Within r²SCAN+D4, trigonal SrZnCdF6 [P312] (+2% biaxial strain parallel to (0001), zero out-of-plane strain) is found to have a theoretical band gap of 4.78 eV.

monoclinic In2BNAs2 [Cm] was studied in HSE06, where its theoretical band gap equals 0.00 eV.